At the DFT (LDA) level, monoclinic Mg2SnCdS4 (C2/m, no. 12) shows a hole mass (harmonic mean over directions) of 0.564 m_e. According to PET-OMat-S (machine-learned potential), ZrV6Mn2 (C2/m) has a bulk modulus of 174 GPa. At the MACE-MPA-0 (machine-learned potential) level, monoclinic Mn2Fe3Co2 (Cm, no. 8) shows a formation energy of 0.06 eV per atom. According to DFT (r2SCAN), monoclinic Ti2Mo3 (C2/m, no. 12) has a density of states within about 0.2 eV of the Fermi level of 0.989 states/eV per atom. At the WC level, orthorhombic TaWCu2Rh2 (Imm2, no. 44) (remark: doubtful: it includes the strain energy of another functional's geometry) shows a formation energy of 0.04 eV per atom. According to DFT-PBEsol, tetragonal MnRu4Pb3 (I4/mmm, no. 139) ((001)-plane biaxial strain: +0.8%) has a magnetic moment of 0.00 μB per atom. According to HSE06+BSE, alpha-carbon tetrafluoride (C2/c, no. 15) (at 1 gigapascals) has a binding energy of the lowest direct exciton of 3.374 eV, an energy of the lowest bright exciton of 9.787 eV and a refractive index at 589 nm with excitons of 1.366. According to hybrid DFT (HSE06), tetragonal YOs2Ge2 (I4/mmm, no. 139) has a density of states within about 0.2 eV of the Fermi level of 0.435 states/eV per atom. According to DFT (r2SCAN), monoclinic LuSbO4 (P2/c, no. 13) has a volume of 12.5 Å³ per atom. At the SCAN+rVV10 level, monoclinic BaZrTi2O7 (C2, no. 5) shows an electron effective mass of 2.18 electron masses. According to hybrid DFT (HSE06), orthorhombic CaPtInSn (Cmc21, no. 36) (at 2 gigapascals) has a computed band gap of 0.00 eV. At the SCAN level, monoclinic GaTaO4 (gallium tantalate) (C2/m, no. 12) (remark: doubtful) shows an electron effective mass of 1.51 electron masses. At the GAM level, hexagonal NaGeBi (P63mc, no. 186) shows a volume of 33.4 Å³ per atom. According to rVV10, C4H20Cl6Ir2O6 (P-1) (-3% uniaxial strain along [100]) has a volume of 10.9 Å³ per atom. At the r²SCAN50 level, trigonal Zn6STe5 (P3m1, no. 156) ((10-10)-plane biaxial strain: +3%) shows a computed smallest direct gap of 3.580 eV. At the HSE06+D3(BJ) level, triclinic C3H3N7S3 (P-1, no. 2) shows a volume of 13.8 Å³ per atom. At the DFT-PBEsol level, tetragonal ordered WFe3Si0.5Ge1.5 (I4mm, no. 107) ((001)-plane biaxial strain: -1.2%) shows a computed band gap of 0.00 eV. According to GLLB-SC, hexagonal CHBr3 (P63, no. 173) (at 3 gigapascals) (remark: doubtful) has a hole mass (harmonic mean over directions) of 1.106 m_e. According to WC, monoclinic Sr4PbSnS6 (C2/m, no. 12) (remark: doubtful) has an electron effective mass of 0.23 electron masses. According to DFT-PBEsol, Mn3Pt (P-4m2) has a density of states within about 0.4 eV of the Fermi level of 1.073 states/eV per atom and a largest spin moment on one atom of 2.594 μB. In experiments on Mn3Pt (phase not stated), the ordered moment is 3 μB (for Mn, triangular structure, neutron diffraction). At the DFT-PBEsol level, α-TeO2 (P41212) (+3% biaxial strain in the (001) plane, other dimensions held) shows an onset of strong absorption (10 per μm) of 3.057 eV, a reflectance at 589 nm of 21.71 %, a refractive index at 589 nm of 2.745, an extinction coefficient at 589 nm of 0.000, a refractive index at 193 nm of 1.949 and an extinction coefficient at 193 nm of 1.590. Experimentally, unstrained TeO2 (paratellurite, P41212) has a refractive index of 2.41 (single crystal). According to DFT (r2SCAN), C6H17BiN2O5 (P-1) (remark: doubtful: it includes the strain energy of another functional's geometry) has a formation energy of -0.38 eV per atom. According to hybrid DFT (HSE06), monoclinic Mg2Ru3O8 (C2/m, no. 12) (remark: doubtful) has a computed band gap of 0.61 eV. At the DFT (r2SCAN) level, monoclinic ordered Si0.5Ge0.3Sn0.2 (Cm, no. 8) (+0.75% uniaxial strain parallel to [001]) shows a longest distance from Sn to its first shell of neighbours of 2.638 Å and a mean transverse strain of -0.121 %.